Computed values

Formula  System  Functional  Remark  Mean initial-state 1s binding energy of the 32 Ga atoms bound to 4 O minus that of all Ga atoms [eV]  Mean initial-state 1s binding energy of the 4 Ga atoms bound to 5 O minus that of all Ga atoms [eV]
amorphous gallium zinc oxide with an atomic Ga:Zn ratio of 1:1  36 Ga atoms, defect-free, quenched sample 6  r²SCAN  not checked against measurements; a learned potential made the glass  0.02  -0.18